Computed values

Compound, Symmetry, Case, Theory, Remark, Result
monoclinic HfO2, P21/c, "Si on Hf's site next to Sn on Hf's site, in its lowest form at each charge", DD-r2SCAN, not checked against measurements, "relaxation volume (charge +1, Fermi level at the valence band top) 2.7 Å³; relaxation volume (charge +1, Fermi level at the conduction band bottom) 4.0 Å³"
zinc-blende gallium(III) arsenide, -, "(N_As + Sn_Ga) complex, most stable configuration of each charge state", DD-r2SCAN, -, "relaxation volume (charge 0) -13.4 Å³; slope of the formation energy with tensile biaxial strain in the (001) plane (charge 0) 72 meV/%; slope of the formation energy with tensile strain under uniaxial stress along [110] (charge 0, minimum over orientations) 9 meV/%; slope of the formation energy with tensile strain under uniaxial stress along [110] (charge 0, maximum over orientations) 62 meV/%"
monoclinic zirconium dioxide, "P2_1/c, monoclinic", "(Mg_Zr + Si_Zr) complex, most stable configuration of each charge state", HSE06, not checked against measurements, "relaxation volume (charge -2, Fermi level at the valence band top) 1.0 Å³; relaxation volume (charge -2, Fermi level at the conduction band bottom) 2.2 Å³; slope of the formation energy with tensile biaxial strain in the (001) plane (charge -2, Fermi level at the valence band top) 74 meV/%; slope of the formation energy with tensile strain under uniaxial stress along [100] (charge -2, Fermi level at the valence band top) -28 meV/%"
hexagonal HfB2 (hafnium diboride), "P6/mmm, hexagonal", "N_i migration, highest saddle point along the three-dimensional migration path, N adjacent to 2 B and 3 Hf", r2SCAN, "rough, from a coarse k-mesh", relaxation volume 10.7 Å³